Calculations on Cu2HgSnTe4 in I-42m with r2SCAN+rVV10 yield a shear modulus of 20.3 GPa, an elastic modulus (E) of 53.8 GPa, a Poisson ratio of 0.33, a mass density of 6.68 g/cm3, a modulus of hydrostatic compression of 51.9 GPa and a universal elastic anisotropy index of 0.85. Experiment gives it a density of 6.66 g/cm³ (tetragonal, directly measured, not X-ray).
With r2SCAN, we obtain for PbHgF4 in I4/mcm an electron eff. mass (ab plane) of 0.61 m_e and an electron effective mass me* along the c direction of 0.57 m_e.
Calculations on Ru(CO)6(BF4)2 in I4/m with r2SCAN+rVV10 yield a bulk modulus B of 18 GPa.
Calculations on Cu2InGaTe2Se2 in C2 with r2SCAN yield an Eg (r2SCAN, no SOC) of 0.38 eV.
Calculations on CaFe3O(PO4)3 in P2_1/m with r2SCAN+U yield a magnetization M of 0.2 Bohr magnetons per atom.
Calculations on Mg2Zn2Al3 in C2/m with r2SCAN yield an elastic modulus c44 of 30.1 GPa, an elastic modulus c55 of 32.8 GPa, an elastic modulus c66 of 29.9 GPa, an elastic modulus c15 of -7.4 GPa, an elastic modulus c25 of 16.6 GPa and an elastic modulus c35 of -2.2 GPa.
Calculations on Zr5Ge2Te in I4/mcm with r2SCAN yield a cell volume per atom of 20 Å3/atom.
Calculations on Y6Bi3TeSe2 in C2/m with r2SCAN+rVV10 yield a cell volume per atom of 28 Å3/atom.
With r2SCAN+U, we obtain for Cr2RhWO8 in Cmmm an average QTAIM charge of Cr of 1.96 e, an average QTAIM charge of Rh of 1.60 e, an average QTAIM charge of W of 3.24 e and an average QTAIM charge of O of -1.10 e.
Calculations on FeCo7 in P4/mmm with r2SCAN with spin–orbit coupling yield a MAE per unit volume of -0.38 MJ/m³, a magneto-crystalline anisotropy energy E_MCA of -0.026 meV per magnetic atom and a spin part of the magnetisation of 2.07 T.
Calculations on Tl2CuCl3F in Immm with r2SCAN+U yield a principal component of the electric field gradient at the fluorine site of 17.4 ×10²¹ V/m² and a (Vxx − Vyy)/Vzz at the F site of 0.14.
With r2SCAN, we obtain for KBS2O8 in P4/ncc an elastic modulus c11 of 45.1 GPa, an elastic modulus c12 of 12.1 GPa, an elastic modulus c13 of 10.8 GPa, an elastic modulus c33 of 96.8 GPa, an elastic modulus c44 of 16.8 GPa and an elastic modulus c66 of 18.5 GPa.
With r2SCAN, we obtain for CuAuF6 in R-3 an elastic modulus c11 of 48.9 GPa, an elastic modulus c12 of -6.4 GPa, an elastic modulus c13 of 27.8 GPa, an elastic modulus c33 of 80.5 GPa, an elastic modulus c44 of 42.4 GPa and an elastic modulus c14 of -20.4 GPa.
With r2SCAN+U+rVV10, we obtain for Rb3Cu2MnBr8 in P-3m1 a magnetization M of 0.3 Bohr magnetons per atom.
Calculations on Ta2AlB6 in P6/mmm with r2SCAN yield a DOS at the Fermi level of 0.22 per eV per atom.
With r2SCAN+U+rVV10, we obtain for HgMn3Cl8 in R-3m a separation of the two highest valence bands in the VBM spin channel of 0.00 eV.